Compound, Case, Theory, Remark, Result
a-Si3N4 surface bearing 4.3 NH2 groups and 4.3 NH groups per nm², "reaction Ru(dmbd)(CO)3 → RuC9H10O3(NH2)* (in which the surface's Si-N bond parts, with what it took from the surface in brackets; Ru(dmbd)(CO)3 = tricarbonyl(2,3-dimethylbutadiene)ruthenium) at a full inhibitor layer of acetic acid (bound by AcOH + NH2* → C2H3O2* + NH3; 4.3 per nm²), less one molecule per cell,, in-plane cell area 1.16 nm², pressure of the gas 10 Pa", transition-state theory on r²SCAN+rVV10, not checked against measurements; an unconfirmed saddle; its edge-sharing tetrahedra may be unusually reactive; one patch of a glass that a learned potential made; the slab has a lower form; with estimated vibrations, Arrhenius activation energy of the reaction from the adsorbed state (250 °C) 1.66 eV; log10 of the prefactor of the reaction from the adsorbed state in s⁻¹ (250 °C) 11.4; log10 of the rate constant of the reaction from the adsorbed state in s⁻¹ (250 °C) -4.5; log10 of the reverse rate constant in s⁻¹ (250 °C) -2.2; log10 of the reaction probability per collision (250 °C) -16.6
a-SiO2 slab with 4.1 surface OH per nm², "reaction O-H* + APTES → O-Si(OEt)2(C3H8N)* + EtOH (APTES = (3-aminopropyl)triethoxysilane), in-plane cell area 1.45 nm², pressure of the gas 10 Pa", transition-state theory on HSE06-D3(BJ)//r²SCAN+rVV10, r2SCAN+rVV10 missed its lab check on sticking probabilities; a lower path may exist; one patch of a glass that a learned potential made; the slab has a lower form; with estimated vibrations, Arrhenius activation energy of the reaction from the adsorbed state (250 °C) 1.25 eV; log10 of the rate constant of the reaction from the adsorbed state in s⁻¹ (250 °C) 0.8; log10 of the reverse rate constant in s⁻¹ (250 °C) 5.4; log10 of the reaction probability per collision (250 °C) -4.2